{"compound": "saddle point for the gas-phase SiH₂I₂ + CH₃OH → SiH₂IOCH₃ + HI protonolysis reaction", "system": "S = 0 pathway", "method": "ωB97X-D3(BJ)", "abs(ν_imag) [cm-1]": 88, "Hirshfeld partial charge summed over the first reactant's atoms [e]": -0.28}
{"compound": "the transition state of the gas-phase reaction WCl5 + SiH3NHSiH3 → W(N(SiH3)2)Cl4 + HCl", "system": "doublet path; second reactant: a molecular model of an imide bridge; surface modeled: silicon nitride", "method": "ωB97X-V", "abs(ν_imag) [cm-1]": 826, "Hirshfeld partial charge summed over the first reactant's atoms [e]": 0.00, "total spin population on the atoms of the first reactant": 0.99}
{"compound": "transition state of the gas-phase abstraction Co(tmeda)Cl2 + CH3 → Co(tmeda)Cl + CH3Cl", "system": "triplet path; tmeda: tetramethylethylenediamine", "method": "ωB97X-D3(BJ)", "abs(ν_imag) [cm-1]": 590, "length of the additional Co-C bond between the two reactants [Å]": 2.06, "Co-C Mayer bond order (extra bond between the reactants)": 0.51, "length of the additional Co-H bond between the two reactants [Å]": 1.79, "Co-H Mayer bond order (extra bond between the reactants)": 0.19, "Hirshfeld partial charge summed over the first reactant's atoms [e]": -0.14}
{"compound": "the transition state of the gas-phase reaction Al(CH3CH(CH3)O)(CH3)2 + Si(NH2)4 → Al(CH3)2(NH2) + Si(NH2)3(OCH(CH3)2)", "system": "singlet path, step 1 of 2; second reactant: a molecular model of an amino group; surface modeled: silicon nitride", "method": "ωB97X-D3(BJ)", "abs(ν_imag) [cm-1]": 132, "Hirshfeld partial charge summed over the first reactant's atoms [e]": -0.02}
{"compound": "transition state for gas-phase oxidative addition of CH₃CH₂I to Co(CO)₂(NO) to give Co(C₂H₅)I(CO)₂(NO)", "system": "S = 0 pathway", "method": "ωB97X-D3(BJ)", "remark": "spin-contaminated", "abs(ν_imag) [cm-1]": 613, "Hirshfeld partial charge summed over the first reactant's atoms [e]": -0.05, "magnitude of the net spin population on the first reactant's atoms": 0.20}
{"compound": "transition state of the gas-phase ligand metathesis of WCl₅ with Si₂H₆ yielding WHCl₄ and SiH₃SiH₂Cl", "system": "doublet pathway", "method": "ωB97X-D3(BJ)", "abs(ν_imag) [cm-1]": 137, "length of the additional W-Si bond between the two reactants [Å]": 3.12, "W-Si Mayer bond order (extra bond between the reactants)": 0.18, "Hirshfeld partial charge summed over the first reactant's atoms [e]": -0.02, "total spin population on the atoms of the first reactant": 1.00}
{"compound": "transition state for Al(CH₃)₃ + SiCl(OSiH₃)₃ → Al(CH₃)₂Cl + Si(CH₃)(OSiH₃)₃ in the gas phase", "system": "singlet path; second reactant: a molecular model of a chloride; surface modeled: silica", "method": "ωB97X-D3(BJ)", "abs(ν_imag) [cm-1]": 122, "length of the additional Al-Si bond between the two reactants [Å]": 2.88, "Al-Si Mayer bond order (extra bond between the reactants)": 0.14, "Hirshfeld partial charge summed over the first reactant's atoms [e]": 0.03}
{"compound": "the transition state of the gas-phase reaction SiCl(CH3)3 + Si(NH2)(OSiH3)3 → Si(CH3)3(NH2) + SiCl(OSiH3)3", "system": "singlet path, step 1 of 2; second reactant: a molecular model of an amino group on oxide; surface modeled: silicon oxynitride", "method": "ωB97X-D3(BJ)", "abs(ν_imag) [cm-1]": 90, "Hirshfeld partial charge summed over the first reactant's atoms [e]": -0.15}
{"compound": "TS for the abstraction MoO₂Cl₂ + CH₃ → MoO₂Cl + CH₃Cl in the gas phase", "system": "doublet pathway", "method": "ωB97X-D3(BJ)", "abs(ν_imag) [cm-1]": 671, "length of the additional Mo-C bond between the two reactants [Å]": 3.62, "Mo-C Mayer bond order (extra bond between the reactants)": 0.17, "Hirshfeld partial charge summed over the first reactant's atoms [e]": -0.13, "total spin population on the atoms of the first reactant": 0.46}
{"compound": "transition state of the gas-phase reaction MoO2Br2 + Si(OH)2(OSiH3)2 → MoO(OSi(OH)(OSiH3)2)(OH)Br2", "system": "singlet path; second reactant: a molecular model of a geminal silanol; surface modeled: silica", "method": "ωB97X-D3(BJ)", "abs(ν_imag) [cm-1]": 1392, "Hirshfeld partial charge summed over the first reactant's atoms [e]": 0.09}
{"compound": "transition state for gas-phase oxidative addition of SiH₂Cl₂ to CuCl to give Cu(SiH₂Cl)Cl₂", "system": "via the spin-triplet route", "method": "ωB97X-D3(BJ)", "abs(ν_imag) [cm-1]": 97, "Hirshfeld partial charge summed over the first reactant's atoms [e]": 0.10, "total spin population on the atoms of the first reactant": 1.46}
{"compound": "transition state of the gas-phase silylation Cu(hfac)(vtms) + SiH4 → Cu(SiH3)(vtms) + Hhfac", "system": "singlet path; Hhfac: hexafluoroacetylacetone (enol), hfac: hexafluoroacetylacetonate, vtms: vinyltrimethylsilane, SiC5H12", "method": "ωB97X-D3(BJ)", "abs(ν_imag) [cm-1]": 1217, "length of the additional Cu-H bond between the two reactants [Å]": 1.82, "Cu-H Mayer bond order (extra bond between the reactants)": 0.18, "Hirshfeld partial charge summed over the first reactant's atoms [e]": 0.16}
{"compound": "transition state of the gas-phase ligand metathesis of TiCl₄ with SiH₂Cl₂ yielding TiHCl₃ and SiHCl₃", "system": "S = 0 pathway", "method": "ωB97X-D3(BJ)", "abs(ν_imag) [cm-1]": 48, "length of the additional Ti-Si bond between the two reactants [Å]": 3.05, "Ti-Si Mayer bond order (extra bond between the reactants)": 0.22, "Hirshfeld partial charge summed over the first reactant's atoms [e]": 0.07}
{"compound": "transition state of the gas-phase ligand exchange Rh(acac)3 + BH3 → RhH(acac)2 + BH2OC(CH3)(CHC(CH3)(O))", "system": "singlet path, step 2 of 2; acac: acetylacetonate", "method": "ωB97X-D3(BJ)", "abs(ν_imag) [cm-1]": 36, "Hirshfeld partial charge summed over the first reactant's atoms [e]": 0.01}
{"compound": "transition state of the gas-phase ligand metathesis of MoCl₄ with SiH(CH₃)₃ yielding MoHCl₃ and SiCl(CH₃)₃", "system": "via the spin-triplet route", "method": "ωB97X-D3(BJ)", "abs(ν_imag) [cm-1]": 144, "length of the additional Mo-Si bond between the two reactants [Å]": 3.18, "Mo-Si Mayer bond order (extra bond between the reactants)": 0.16, "Hirshfeld partial charge summed over the first reactant's atoms [e]": -0.08, "total spin population on the atoms of the first reactant": 1.97}
{"compound": "activated complex in the gas-phase addition reaction between WOF₄ and NH₃ that gives W(NH₂)(OH)F₄", "system": "S = 0 pathway", "method": "ωB97X-V", "abs(ν_imag) [cm-1]": 972, "Hirshfeld partial charge summed over the first reactant's atoms [e]": -0.06}